Q: What does HSE06 give for ScIr2Pb in No. 225 (remark: without LO-TO splitting)?
A: The highest Γ-point phonon frequency is 234 cm-1.

Task: estimate the r²SCAN result for magnesium ditantalate in No. 44 (remark: without LO-TO splitting).
Answer: highest Γ-point phonon frequency 939 cm-1

Q: What does PBEsol give for Cd3ZnSe4 in R3m (remark: without LO-TO splitting)?
A: The highest Γ-point phonon frequency is 220 cm-1.

Q: What does r²SCAN give for AuGeAs in No. 160 (remark: without LO-TO splitting)?
A: The highest Γ-point phonon frequency is 327 cm-1.

Q: What does rVV10 give for MgAcGeBr in R-3m (at 1 GPa) (remark: without LO-TO splitting)?
A: The highest Γ-point phonon frequency is 263 cm-1.

Q: What does PBEsol give for CdMg2SeTe2 in No. 119 (remark: without LO-TO splitting)?
A: The highest Γ-point phonon frequency is 277 cm-1.

Q: What does r²SCAN give for Na3HgF6 in No. 146 (at 16 gigapascals) (remark: without LO-TO splitting)?
A: The highest Γ-point phonon frequency is 498 cm-1.

Task: estimate the PBEsol result for rock-salt vanadium(IV) carbide (strained +2.25% in shear between [110] and [001]) (remark: without LO-TO splitting).
Answer: highest Γ-point phonon frequency 574 cm-1

Q: What does r²SCAN give for LaYCu2Al6 in No. 38 (in the unit cell of LaYCu2In6) (remark: without LO-TO splitting)?
A: The highest Γ-point phonon frequency is 234 cm-1.

Task: estimate the HSE06+D3(BJ) result for CdI2-type vanadium(IV) telluride (remark: without LO-TO splitting).
Answer: highest Γ-point phonon frequency 269 cm-1

Q: What does PBEsol give for BaGa2As2 in No. 166 (remark: without LO-TO splitting)?
A: The highest Γ-point phonon frequency is 262 cm-1.

Task: estimate the rigid-ion Morse (force field) result for Sc2GeO5 in No. 36 (in the unit cell of Sc2SiO5) (remark: without LO-TO splitting).
Answer: highest Γ-point phonon frequency 1068 cm-1

Q: What does PET-OMat-S (machine-learned potential) give for Ca2Pt2CoNiP4 in No. 21 (remark: without LO-TO splitting)?
A: The highest Γ-point phonon frequency is 381 cm-1.

Q: What does PBEsol give for CsLaSe2O8 in P-3m1 (remark: without LO-TO splitting)?
A: The highest Γ-point phonon frequency is 945 cm-1.

Q: What does HSE06 give for V2Pb in No. 139 (in the unit cell of Ta2Pb) (remark: without LO-TO splitting)?
A: The highest Γ-point phonon frequency is 190 cm-1.

Q: What does PBEsol give for Sc2YAlO6 in No. 148 (remark: without LO-TO splitting)?
A: The highest Γ-point phonon frequency is 648 cm-1.

Q: What does PBEsol give for RbZnBi in P-6m2 (remark: without LO-TO splitting)?
A: The highest Γ-point phonon frequency is 170 cm-1.

Q: What does r²SCAN give for MnAl2Si in No. 194 (remark: without LO-TO splitting)?
A: The highest Γ-point phonon frequency is 414 cm-1.

Q: What does SevenNet-l3i5 (machine-learned potential) give for Ga4PAsSb2 in No. 115 (remark: without LO-TO splitting)?
A: The highest Γ-point phonon frequency is 311 cm-1.

Task: estimate the SevenNet-l3i5 (machine-learned potential) result for MgRh2CuB in P4/mmm (remark: without LO-TO splitting).
Answer: highest Γ-point phonon frequency 670 cm-1

Q: What does HSE06 give for Cd3HgS2Se2 in No. 160 (remark: without LO-TO splitting)?
A: The highest Γ-point phonon frequency is 283 cm-1.

Task: estimate the PBEsol result for TaNi2Sn in No. 225 (remark: without LO-TO splitting).
Answer: highest Γ-point phonon frequency 185 cm-1

Q: What does LDA give for Zn3Ag in Cmmm (on the lattice of Cd3Ag) (remark: without LO-TO splitting)?
A: The highest Γ-point phonon frequency is 116 cm-1.

Task: estimate the HISS result for Zr3MnO in Pm-3m (remark: without LO-TO splitting).
Answer: highest Γ-point phonon frequency 513 cm-1